Simulation summary

Sc₈NiZn₂ [C2/m, no. 12] by r2SCAN -> highest spin moment in any atom-centred sphere 0.56 μB
PaTe₂I₂ [C2/m, no. 12] by r2SCAN+rVV10 -> highest spin moment in any atom-centred sphere 0.94 μB